Calculated properties

SrReF6 (space group R-3) was studied in r2SCAN (remark: doubtful), where its hole conductivity effective mass (directional harmonic mean) equals 9.111 m0. Rb2MnCl5Br (space group I4mm) was studied in r²SCAN+rVV10 (remark: doubtful), where its hole conductivity effective mass (directional harmonic mean) equals 1.164 m0. Within TPSS, K2HgSiSSe3 (space group Cm) is found to have a hole conductivity effective mass (directional harmonic mean) of 1.175 m0. Sc3BiSe4Te2 (space group Cm) was studied in r2SCAN (remark: doubtful), where its hole conductivity effective mass (directional harmonic mean) equals 0.617 m0. Within PBEsol, Ca4GeSe5 (space group I4) is found to have a hole conductivity effective mass (directional harmonic mean) of 0.518 m0, a Hill shear modulus of 32.95 GPa, a VRH-averaged elastic modulus E of 81.22 GPa, a C11 of 113.5 GPa and a C12 of 26.91 GPa. Within r2SCAN, Cs3F2Br (space group P-3m1) is found to have a hole conductivity effective mass (directional harmonic mean) of 2.563 m0. Ga2AlB2N5 (space group Cm) was studied in r2SCAN (remark: doubtful), where its hole conductivity effective mass (directional harmonic mean) equals 0.797 m0. Within r2SCAN, MgPb2SSe2 (space group Cmc21) (remark: doubtful) is found to have a hole conductivity effective mass (directional harmonic mean) of 0.322 m0. Mg2ZnCdO4 (space group I-4) was studied in r2SCAN, where its hole conductivity effective mass (directional harmonic mean) equals 1.144 m0, its highest Γ-point phonon frequency of the simulation cell equals 554.9 cm^-1 and its ΔE_mix vs. I-42d MgCdO2 and I-42d MgZnO2 equals 11.56 meV per atom. HfGe5N8 (space group F-43m) was studied in mBEEF (remark: doubtful), where its hole conductivity effective mass (directional harmonic mean) equals 0.816 m0. Within HISS, LiSrCuCl6 (space group P312) is found to have a hole conductivity effective mass (directional harmonic mean) of 1.072 m0 and a max. atomic spin moment ms of 0.869 μ_B. Within mBEEF, Ca4Cl3FAt4 (space group I-42m) is found to have a hole conductivity effective mass (directional harmonic mean) of 1.942 m0.